Calculated properties

r2SCAN+rVV10 predicts that monoclinic LuTaO4(11-1)/cubic SrTe(100) has a work of separation of 0.56 J/m², a shortest distance across of 2.47 Å and an interface dipole of 0.44 eV.